First-principles data

When the (100) facet of Pt<sub>3</sub>YP in No. 107 (5.9 Å thin film) is calculated with r2SCAN meta-GGA, the average nearest-neighbor distance is 2.416 Å, the extent of the slab's atomic coordinates along the surface normal is 4.205 Å and the minimum atomic pair distance r<sub>min</sub> is 2.249 Å. We ran r2SCAN meta-GGA on the (010) facet of HgCd<sub>3</sub>Se<sub>4</sub> in No. 31 (14.9 Å thin film) and found that its E<sub>vac</sub> − E<sub>CBM</sub> is 4.76 eV.